Computed values

When the aqueous oxidation of the Si-C bond of SiF3-CH3 (a cluster model of a low-k organosilicate) by peracetic acid (extra explicit H2O: 3, etchant: 1 mol/L, path: alternative to lowest found, mechanism: multistep oxidation) is calculated with LC-ωPBE-D3(BJ)/SMD//B3LYP-D4 (remark: this method missed its lab check), the overall free-energy barrier ΔG‡ (25 °C, largest climb from the reactants or any earlier minimum) is 162.8 kJ/mol.
We ran HSE06 on r2SCAN+rVV10 geometries on a polar o-phase (Pca21) ZrO$_2$ (011) film with 5 layers of metal ions and vacuum on both sides (bulk P ∥ c, clean slab) (remark: not checked against measurements; includes the effect of the field from its faces' net charge; it may have no barrier to the lower form; only metastable) and found that its surface excess energy per unit area relative to the parent crystal, averaged over both sides is 1.597 J/m2 and its total energy relative to the bulk m-phase (P21/c) is 816.7 meV per cation.
When the reaction O-H* + SiCl4 → O-SiCl3* + HCl (first ligand exchange) on amorphous SiO$_2$ with an areal OH density of 4.1 groups/nm² (A = 1.45 nm² per surface cell) is calculated with rev-vdW-DF2//r2SCAN+rVV10 (remark: r2SCAN+rVV10 missed its lab check on barriers; one patch of a glass that a learned potential made), the surface reaction barrier from the adsorbed reactant, E$_{act}$ is 1.14 eV, the relative energy of the transition state (zero = separated reactants) is 0.58 eV, the E$_a$,rev (from adsorbed products) is 1.15 eV and the overall activation energy, largest rise from any state to a later one, with desorption included is 1.14 eV.
We ran HSE06 on r2SCAN+rVV10 geometries on P42/nmc-phase HfO$_2$ with 12.5% W cation substitution compensated by vacancies on 6.25% of the cation sites (zero pressure, one Hf$_{26}$W$_4$O$_{64}$ SQS) (remark: not checked against measurements; the tetragonal cell is distorted, and is tetragonal only on average) and found that its calculated bandgap energy (counting any defect levels) is 4.0 eV.
We ran HSE06-D3(BJ)//r2SCAN+rVV10 on the reaction [C4H9S]* + MoCl5 → Cl* + [C4H9S]MoCl4 at a full inhibitor layer of butanethiol (bound by BuSH + OH* → C4H9S* + H2O; 5.7 per nm²), less one molecule per cell, on native cobalt oxide, modelled as wurtzite CoO(0001) with 5.7 bridging OH/nm² (A = 1.40 nm² per cell) (remark: not checked against measurements; from a constrained structure, not a true saddle; its electronic state is in doubt; the top may be a constrained point on the way into the layer) and found that its ΔE$_{TS}$ (vs. separated reactants) is 0.51 eV.
When a 2-atom Ta cluster on bare α-Al2O3(0001) (lowest form found, unreacted with the surface) is calculated with r2SCAN+rVV10 (remark: this method missed its lab check), the energy gain per atom on clustering of isolated adatoms (positive if clustering is favourable) is 0.90 eV, the reaction energy for cluster(N) → cluster(N−1) + isolated adatom, all adsorbed is 1.79 eV, the formation energy per metal atom (reference: bulk metal) is 3.61 eV and the mean adsorption energy per atom relative to free atoms (positive = exothermic) is 4.70 eV.
When Sn-doped m-Hf$_{0.5}$Zr$_{0.5}$O$_2$ (P21/c), 18.8 cat% Sn (zero pressure, one Hf$_{13}$Zr$_{13}$Sn$_6$O$_{64}$ SQS) is calculated with r2SCAN+rVV10 (remark: not checked against measurements), the tr(ε$_∞$)/3 is 4.66.
We ran r2SCAN+rVV10 on AlN(10-10), with one NH2 on each top Al and one H on each top N, after adsorbing 8.6 HF per nm² (0.93 nm² cell) (remark: a rebuilt layer, which a real surface needn't reach) and found that its average Bader charge on added H atoms coordinated to 1 N is 0.38 e and its average H-N distance for added H with 1 bonded N neighbors is 1.020 Å.
When reacted GaEt3 (split into C4H10Ga (on Si and Ti) and C2H5 (on Si and Ti)) on clean C54 TiSi$_2$(001) surface (coverage 0.64 × 10¹⁴ cm⁻²) is calculated with r2SCAN on r2SCAN+rVV10 geometries (remark: the thin slab distorts; the surface is metastable, as it has a lower form; other products may be lower), the work function Φ of the adsorbate/substrate system is 3.34 eV.
When the cubic stacking inclusion, four layers thick, on (0001) in hexagonal ZnO [P6$_3$mc, hexagonal] (both boundaries taken together, periodic images 52 Å apart) is calculated with r²SCAN (remark: not checked against measurements), the calculated E$_g$ without the fault is 1.259 eV.
We ran ωB97M-V/SMD//B3LYP-D4 on the aqueous cleavage of the Si-N bond of SiF3-N(SiH3)2 (a cluster model of silicon nitride) by OH⁻ (3 further explicit waters, etchant at 1 mol/L, an alternative to the lowest path found, associative path) (remark: this method missed its lab check; rough, as a constrained structure stands in for a saddle; ωB97M-V's Si-N barriers are far below those from measured etch rates) and found that its overall free-energy barrier ΔG‡ (25 °C, largest climb from the reactants or any earlier minimum) is 86.8 kJ/mol.
We ran ωB97X-D3(BJ) on the abstraction reaction HfCl$_4$ + SiH$_3$ → HfCl$_3$ + SiH$_3$Cl in the gas phase and found that its molar activation entropy from infinitely separated reactants along the doublet reaction path at 1 bar and 298 K is -131.1 J/(mol K) and its zero-point vibrational energy contribution to the enthalpy of activation from separated reactants along the doublet path is 11.5 kJ/mol.